{"formula": "monoclinic Zn2Fr2Se3", "sg": "C2/m", "xc": "r2SCAN+rVV10", "n-type DOS effective mass [m_e]": 0.20, "effective density of states for electrons at T = 300 K [cm^-3]": 2.2e+18, "CB1–CB2 separation [eV]": 0.97, "effective mass of holes [m_e]": 1.3, "valence band DOS mass [m_e]": 3.1, "effective density of states at the valence band edge at 300 K [cm^-3]": 1.4e+20}
{"formula": "trigonal Ac2SiBr2", "sg": "P-3m1", "xc": "r2SCAN+rVV10", "n-type DOS effective mass [m_e]": 1.1, "effective density of states for electrons at T = 300 K [cm^-3]": 2.7e+19, "CB1–CB2 separation [eV]": 2.30, "effective mass of holes [m_e]": 1.1, "valence band DOS mass [m_e]": 7.1, "effective density of states at the valence band edge at 300 K [cm^-3]": 4.8e+20}
{"formula": "triclinic C12H7FO3", "sg": "P-1", "xc": "r2SCAN+rVV10", "n-type DOS effective mass [m_e]": 3.2, "effective density of states for electrons at T = 300 K [cm^-3]": 1.5e+20, "CB1–CB2 separation [eV]": 0.09, "effective mass of holes [m_e]": 5.1, "valence band DOS mass [m_e]": 4.9, "effective density of states at the valence band edge at 300 K [cm^-3]": 2.7e+20}
{"formula": "rhombohedral Ca2AtBr3", "sg": "R-3m", "xc": "r2SCAN+rVV10", "n-type DOS effective mass [m_e]": 0.63, "effective density of states for electrons at T = 300 K [cm^-3]": 1.2e+19, "CB1–CB2 separation [eV]": 0.24, "effective mass of holes [m_e]": 1.4, "valence band DOS mass [m_e]": 1.4, "effective density of states at the valence band edge at 300 K [cm^-3]": 4.2e+19}
{"formula": "tetragonal Re2Tl3OCl10", "sg": "I4/mmm", "xc": "r2SCAN+rVV10", "n-type DOS effective mass [m_e]": 3.6, "effective density of states for electrons at T = 300 K [cm^-3]": 1.7e+20, "energy distance to the next-lowest conduction band with the same spin orientation [eV]": 0.71, "effective mass of holes [m_e]": 3.7, "valence band DOS mass [m_e]": 4.5, "effective density of states at the valence band edge at 300 K [cm^-3]": 2.4e+20}
{"formula": "orthorhombic TaMnSr4O8", "sg": "Cmmm", "xc": "r2SCAN+U", "n-type DOS effective mass [m_e]": 1.8, "effective density of states for electrons at T = 300 K [cm^-3]": 6.3e+19, "energy distance to the next-lowest conduction band with the same spin orientation [eV]": 1.20, "effective mass of holes [m_e]": 0.73, "valence band DOS mass [m_e]": 2.1, "effective density of states at the valence band edge at 300 K [cm^-3]": 7.6e+19}
{"formula": "BaTiPoO6", "sg": "P-31c", "xc": "r2SCAN", "n-type DOS effective mass [m_e]": 1.1, "effective density of states for electrons at T = 300 K [cm^-3]": 3e+19, "CB1–CB2 separation [eV]": 0.00, "effective mass of holes [m_e]": 5.7, "valence band DOS mass [m_e]": 10, "effective density of states at the valence band edge at 300 K [cm^-3]": 7.9e+20}
{"formula": "CoAs2O4", "sg": "P42/m", "xc": "r2SCAN+U", "n-type DOS effective mass [m_e]": 1.6, "effective density of states for electrons at T = 300 K [cm^-3]": 5e+19, "energy distance to the next-lowest conduction band with the same spin orientation [eV]": 0.18, "effective mass of holes [m_e]": 14, "valence band DOS mass [m_e]": 17, "effective density of states at the valence band edge at 300 K [cm^-3]": 1.8e+21}
{"formula": "hexagonal PrCeH2Cl4", "sg": "P-6m2", "xc": "r2SCAN+rVV10", "n-type DOS effective mass [m_e]": 23, "effective density of states for electrons at T = 300 K [cm^-3]": 2.7e+21, "energy distance to the next-lowest conduction band with the same spin orientation [eV]": 0.00, "valence band DOS mass [m_e]": 21, "effective density of states at the valence band edge at 300 K [cm^-3]": 2.4e+21, "separation of the two highest valence bands in the VBM spin channel [eV]": 0.00}
{"formula": "triclinic C12H24Cl2CuMn2N4O8", "sg": "P-1", "xc": "r2SCAN+rVV10", "n-type DOS effective mass [m_e]": 9.8, "effective density of states for electrons at T = 300 K [cm^-3]": 7.7e+20, "energy distance to the next-lowest conduction band with the same spin orientation [eV]": 1.74, "energy separation to the opposite-spin conduction band minimum [eV]": 1.79, "effective mass of holes [m_e]": 28, "valence band DOS mass [m_e]": 15}
{"formula": "orthorhombic Fe2GeO5", "sg": "Cmcm", "xc": "r2SCAN+U", "n-type DOS effective mass [m_e]": 9.5, "effective density of states for electrons at T = 300 K [cm^-3]": 7.3e+20, "energy distance to the next-lowest conduction band with the same spin orientation [eV]": 0.00, "effective mass of holes [m_e]": 2.9, "valence band DOS mass [m_e]": 4.4, "effective density of states at the valence band edge at 300 K [cm^-3]": 2.3e+20}
{"formula": "orthorhombic VBr2Cl", "sg": "Cmcm", "xc": "r2SCAN+U+rVV10", "n-type DOS effective mass [m_e]": 5.8, "effective density of states for electrons at T = 300 K [cm^-3]": 3.5e+20, "energy distance to the next-lowest conduction band with the same spin orientation [eV]": 0.00, "effective mass of holes [m_e]": 5.3, "valence band DOS mass [m_e]": 8.1, "effective density of states at the valence band edge at 300 K [cm^-3]": 5.8e+20}